Calculated properties

compound & case & functional & remark & binding energy of occupied level 10 (counted from the highest, with levels of like energy grouped) [eV] & binding energy of occupied level 11 (counted from the highest, with levels of like energy grouped) [eV] & binding energy of occupied level 12 (counted from the highest, with levels of like energy grouped) [eV] \\
\hline
gaseous GeF2I2 & name: difluorodiiodogermane & G0W0@ωB97X-D3(BJ)//ωB97X-D3(BJ) & not checked against measurements & 22.1 & 22.9 & 36.6 \\